Calculated properties

Within r²SCAN+rVV10, W₅N₆ in P6₃/mcm is found to have a density of 14.50 g/cm³, a decomposition energy ΔE_d (compound minus competing phases) of -3 meV atom⁻¹, a cohesive energy of the solid of 7.01 eV atom⁻¹ and a total DOS at the Fermi energy of 0.07 per eV per atom.
Zr₃Si₂ in P4/mbm was studied in rev-vdW-DF2, where its density equals 5.91 g/cm³, its decomposition energy ΔE_d (compound minus competing phases) equals -32 meV atom⁻¹ and its total DOS at the Fermi energy equals 0.83 per eV per atom. In experiments on it, the density is 5.88 g/cm³ (U3Si2 type).
Within DFT (r2SCAN), ZrGa₃ in I4/mmm is found to have a density of 7.25 g/cm³, a decomposition energy ΔE_d (compound minus competing phases) of 12 meV atom⁻¹, a cohesive energy of the solid of 4.06 eV atom⁻¹ and a total DOS at the Fermi energy of 0.26 per eV per atom.
Within DFT (r2SCAN), Ti₄CN₃ in Pm3̄m is found to have a density of 5.30 g/cm³, a decomposition energy ΔE_d (compound minus competing phases) of 5 meV atom⁻¹, a cohesive energy of the solid of 6.82 eV atom⁻¹ and a total DOS at the Fermi energy of 0.36 per eV per atom.
Zr3WN6 in Cmc21 was studied in DFT (r2SCAN), where its density equals 7.20 g/cm³ and its cohesive energy of the solid equals 6.80 eV atom⁻¹.
monoclinic LiYO₂ was studied in DFT (r2SCAN), where its density equals 4.09 g/cm³, its decomposition energy ΔE_d (compound minus competing phases) equals 16 meV atom⁻¹ and its cohesive energy of the solid equals 5.99 eV atom⁻¹. In the lab, LiYO2 (phase not stated) shows a density of 4.12 g/cm³.
Within DFT (r2SCAN), CaLaMnTaO₆ in Pc is found to have a density of 6.64 g/cm³ and a cohesive energy of the solid of 6.60 eV atom⁻¹.
NaLiSe in Pnma was studied in r²SCAN+rVV10, where its density equals 3.14 g/cm³, its decomposition energy ΔE_d (compound minus competing phases) equals -20 meV atom⁻¹ and its cohesive energy of the solid equals 3.17 eV atom⁻¹.